Crystal	Symmetry	System	Method	Greatest distance moved by any host atom [angstrom]
La1 Se5 Y4	R$\bar{3}$m, no. 166	neutral N interstitial ($\mathrm{N_{i}}$), 30-atom supercell	r2SCAN	0.454
PtPd3Te8	C2/m	neutral Pd interstitial, 36-atom cell	r2SCAN	0.167
Ge4 Si9 Sn1	R3m, no. 160	neutral H interstitial ($\mathrm{H_{i}}$), 42-atom supercell	r2SCAN	0.418
Ga3 N1 P2	R3, no. 146	neutral O interstitial ($\mathrm{O_{i}}$), 24-atom supercell	r2SCAN	0.424